tetragonal KLiMgTe$_2$ (potassium lithium magnesium telluride) (I$\bar{4}$m2) by HSE06 => mean electron effective mass 0.22 electron masses
triclinic ZnSiO$_3$ (P$\bar{1}$) by BEEF-vdW => mean electron effective mass 0.43 electron masses
cubic Ca$_2$AlTaO$_6$ (calcium aluminum tantalum oxide) (Fm$\bar{3}$m) by PBEsol => mean electron effective mass 0.73 electron masses
monoclinic In$_4$Se$_5$S (Pm) by PBEsol => mean electron effective mass 0.11 electron masses